Computed values

r2SCAN meta-GGA gives Ca2NpVO6 (P21/c, No. 14) an energy of formation of -3.2 eV/atom.
r2SCAN meta-GGA predicts that Co3Pt5 (P4/mmm, No. 123) has an energy of formation of -0.1 eV/atom.
r²SCAN+rVV10 gives Ca(SH)2 (P-3m1, No. 164) an energy of formation of -1.0 eV/atom.
r2SCAN meta-GGA gives Li4ZrS4 (C2/m, No. 12) an energy of formation of -1.6 eV/atom.
r2SCAN meta-GGA predicts that AuRh2S4 (Fd-3m, No. 227) has an energy of formation of -0.5 eV/atom.
r2SCAN meta-GGA predicts that MgTiAu6 (C2/m, No. 12) has an energy of formation of -0.4 eV/atom.
r2SCAN meta-GGA gives Ni4AuSe8 (F-43m, No. 216) an energy of formation of -0.3 eV/atom.
r²SCAN+U predicts that Fe3O2F4 (C2/m, No. 12) has an energy of formation of -2.2 eV/atom.
r2SCAN meta-GGA gives Cs2BiCu3F12 (R-3m, No. 166) an energy of formation of -2.3 eV/atom.
r2SCAN meta-GGA gives CaLa7Y4 (P-1, No. 2) an energy of formation of 0.0 eV/atom.
r²SCAN+rVV10 gives HgB2C8N8 (P-3m1, No. 164) an energy of formation of 0.4 eV/atom.
r²SCAN+U+rVV10 gives AgCuNpCl6 (P-31c, No. 163) an energy of formation of -1.5 eV/atom.